Simulation summary

Formula & Case & Method & Computed band gap [eV] \\
\hline
CuAl & (010)-oriented film, ~8 Å thick, indexed on the ordered crystal's axes, outermost Al replaced by In & HISS & 0.00 \\